First-principles data

amorphous InGaZnO4 of low density (4.75 g/cm³), O atom (bonded to 2 In and 2 Zn at 1.91 to 2.18 Å), defect-free, quenched sample 7 / r2SCAN with semicore states (remark: such values missed their lab check; a learned potential made the glass) / quadrupole coupling C_Q of ¹⁷O -3.56 MHz